First-principles data

crystal; symmetry; functional; partial DOS of Ba 5d states at E_F per eV and Ba atom; partial DOS of Bi 6s states at E_F per eV and Bi atom; partial DOS of Bi 6p states at E_F per eV and Bi atom; partial DOS of N 2p states at E_F per eV and N atom
Ba7Bi3N2; Cmmm; r2SCAN+rVV10; 0.13; 0.020; 0.87; 0.14